With DFT (LDA), we obtain for a nanosheet of VOF₃ (vanadyl trifluoride) [P2₁/c, No. 14] (1-layer) an EA of 6.58 eV.

With r2SCAN+D3(BJ)-ATM, we obtain for the point defect Ti_Zr in SrLa₂ZrO₆ [R3, No. 146] (1/4 substitution) an energy of substitution of 1.21 eV.

Calculations on the point defect Fe_Co (site 1 of 5) in Mn₃Co₅Ni₂ [P4mm, No. 99] (20% Fe substitution) with PBEsol+SOC (remark: not the ground state) yield a density of electronic states g(E) within roughly 0.4 eV on either side of the Fermi level of 1.367 states/eV per atom, a maximum local spin moment of 2.369 μ_B and a maximum absolute site-resolved orbital moment m_orb of 0.064 μ_B.

With HISS, we obtain for Cu₂Al(10-10) [P-3m1, No. 164] (7.1 Å slab) a calculated band-gap energy of 0.00 eV.

Calculations on the point defect Y_Yb (9-fold site) in Yb₅Ag₃ [Fmmm, No. 69] (1/20 substitution) with PET-OMat-S (machine-learned potential) (remark: doubtful: it relaxed to a cell whose proportions differ from the given one's by over 8%) yield an energy of substitution of 0.00 eV.

Calculations on MoRh₂Zn(1 1 0) [P4/mmm, No. 123] (3.9 Å slab) with DFT-HSE06 (remark: doubtful: it includes the strain energy of another functional's geometry) yield a γ_surf of 2.39 J/m².

With DFT-r2SCAN, we obtain for the point defect Mo_Ta in Tl₃TaS₄ [I-43m, No. 217] (1/4 substitution) a unit-cell edge length a of 7.727 angstrom, an average nearest-neighbor distance at the 4-coordinate dopant site of 2.241 angstrom and a volume change per atom of -0.745 %.

Calculations on Na2ThF6 [P321] with PET-MAD-S 1.6+D3(BJ) (machine-learned potential) yield an E_form of -3.90 eV atom⁻¹.

Calculations on Co substituting for Ga in zinc-blende GaN [F-43m] (1 in 16) with TASK yield a total spin moment m_s of the cell of 4.001 μ_B and a maximum local spin moment of 2.888 μ_B.

Calculations on AgCu5 [P4/mmm] with BEEF-vdW (remark: doubtful: it includes the strain energy of another functional's geometry) yield an E_form of 0.08 eV atom⁻¹.

Calculations on LiCN4H2O [P-1] with rVV10 yield an E_form of -0.47 eV atom⁻¹.

With DFT-r2SCAN, we obtain for the (11-20) surface of Nb2CuCS2 [P3m1] (5.0 Å film) a work function of 4.74 eV.

Calculations on the (1 0 1) face of FeIn₂Se₄ (iron diindium tetraselenide) [I-42m, No. 121] (15.4 Å slab) with DFT-r2SCAN yield an EA of 5.07 eV.

With DFT-r2SCAN, we obtain for the point defect Ir_Rh (site 2 of 2) in La₈Rh₅Ag [I-4, No. 82] (1/10 substitution) an energy of substitution of -0.12 eV.

Calculations on ordered GaAs₀.₆Sb₀.₄(1 0 0) [I-4m2, No. 119] (4.1 Å slab) with r2SCAN+rVV10+SOC (remark: doubtful: it includes the strain energy of another functional's geometry) yield a γ_surf of 0.62 J/m².

Calculations on FeCo₅Pd₂(11-20) [P3m1, No. 156] (3.8 Å slab) with DFT-HSE06 (remark: doubtful: the cells may be in different spin or electronic states, so their differences needn't come from the stated change) yield a work function of 4.39 eV.

With DFT-HSE06, we obtain for the neutral point defect Zn_Co (next to 6 Co, 5 Si and 2 Zn) in Co₄ZnSi₃ [R3, No. 146] (32-atom supercell) a density of electronic states g(E) within roughly 0.4 eV on either side of the Fermi level of 0.124 states/eV per atom, a spin polarization P close to the Fermi level of 14.42 %, a total spin moment m_s of the cell of 7.005 μ_B and a maximum local spin moment of 1.036 μ_B.

Calculations on Ba₂Cu₄Zn₅ [C2/m, No. 12] with DFT-PBEsol (remark: without LO-TO splitting) yield a top zone-centre optical mode of 250 cm⁻¹.

With DFT (LDA), we obtain for the point defect C_N (site 3 of 3) in PbN₃Br [Pnma, No. 62] (1/24 substitution) (remark: doubtful: it includes the strain energy of another functional's geometry) an energy of substitution of 3.14 eV.

Calculations on the point defect As_Se in TaW₃S₆Se₂ [Pmm2, No. 25] (1/4 substitution) with DFT (LDA) yield a density of electronic states g(E) within roughly 0.4 eV on either side of the Fermi level of 0.285 states/eV per atom.

Calculations on the neutral point defect Ga_Al (site 3 of 3) in Ga₃Al₃As₄Sb₂ [P3m1, No. 156] (48-atom simulation cell, with respect to the elemental phases) with BEEF-vdW (remark: doubtful: it includes the strain energy of another functional's geometry) yield a ΔE_f of 0.04 eV.

With DFT-r2SCAN, we obtain for Zr₂PtGeSi [C2/m, No. 12] a Debye temperature Θ_D from the average sound velocity of 369.1 K.

With DFT-r2SCAN, we obtain for EuSnF₇ [P2₁, No. 4] a magnetization M of 0.67 μB/atom.

With DFT-r2SCAN, we obtain for the neutral point defect V_La in BaLaNO [Pca2₁, No. 29] (32-atom supercell) a total spin moment m_s of the cell of 3 μ_B and a maximum local spin moment of 0.643 μ_B.